Calculated properties

rev-vdW-DF2 run on LaPdGeP (100) surface in No. 129, 12.5 Å thick layer finished: work function = 4.03 eV
DFT-PBEsol run on VHfTaO6 in P42nm, (100) surface, 9.5 Å film finished: work function = 4.67 eV
mBEEF run on MgAg2Cu, (100) film, about 10 Å thick ({110} on the underlying tetragonal axes), with Au for the outermost Ag finished: work function = 4.35 eV
DFT-PBEsol run on Ti3W3Al2 in R32, (10-10) surface, 4.1 Å film finished: work function = 3.95 eV
DFT-PBEsol run on MnRuCoGa (110) surface in No. 216, 4.1 Å thick layer finished: work function = 4.72 eV
DFT-PBEsol run on MnGaSn, (001)-oriented film, thickness ~12 Å, Ge replacing the outermost Sn atoms finished: work function = 4.62 eV
DFT (LDA) run on TiPt₂Cu (110) surface in No. 123, 9.1 Å thick layer finished: work function = 5.08 eV
DFT-HSE06 run on ScHf₄N₄ (001) surface in No. 87, 4.5 Å thick layer finished: work function = 2.40 eV
TM run on In₃Se₂ (101̄1) surface in No. 166, 7.0 Å thick layer finished: work function = 4.51 eV
DFT-r2SCAN run on IrCo (001) surface in No. 62, 10.3 Å thick layer finished: work function = 4.90 eV
DFT-HSE06 run on Ir₄Zn₅ (110) surface in No. 139, 22.5 Å thick layer finished: work function = 5.07 eV
r2SCAN+SOC run on Ti₃Ir₂In₃ (101̄0) surface in No. 189, 12.6 Å thick layer finished: work function = 4.18 eV